With r²SCAN, with independent particles, we obtain for MnIr3Al2 (space group P-3m1) an Im(ñ) of the film at 193 nm of 1.82, a Re(ñ) of the film at 193 nm of 2.09 and a thickness giving an optical density (OD) of 3 at a wavelength of 193 nm of 58 nm.
With r²SCAN+D4 with the gap of HSE06, with independent particles, we obtain for V2Te3I4 (space group P-3m1) an Im(ñ) of the film at 193 nm of 1.06 and a Re(ñ) of the film at 193 nm of 1.67.
With r²SCAN, with independent particles, we obtain for TaCuSi (space group P4/nmm) an Im(ñ) of the film at 193 nm of 2.29, a Re(ñ) of the film at 193 nm of 2.02 and a thickness giving an optical density (OD) of 3 at a wavelength of 193 nm of 46 nm.
Calculations on Ba6Ru2NH12F (space group P4/mnc) with r²SCAN with the gap of HSE06, with independent particles yield an Im(ñ) of the film at 193 nm of 1.38 and a Re(ñ) of the film at 193 nm of 1.98.
Calculations on Ni4TaNb4Sb3O24 (space group P-1) with r²SCAN+U with the gap of HSE06, with independent particles yield an Im(ñ) of the film at 193 nm of 1.17 and a Re(ñ) of the film at 193 nm of 2.28.
Calculations on HfTiPt4Zn2 (space group P4/mmm) with r²SCAN, with independent particles yield an Im(ñ) of the film at 193 nm of 2.14, a Re(ñ) of the film at 193 nm of 1.70 and a thickness giving an optical density (OD) of 3 at a wavelength of 193 nm of 50 nm.
Calculations on As2O2Se (space group P1) with r²SCAN+rVV10 with the gap of HSE06, with independent particles yield an Im(ñ) of the film at 193 nm of 1.31 and a Re(ñ) of the film at 193 nm of 2.05.
With r²SCAN, with independent particles, we obtain for Ni3Rh8 (space group C2/m) an Im(ñ) of the film at 193 nm of 1.98 and a Re(ñ) of the film at 193 nm of 0.87.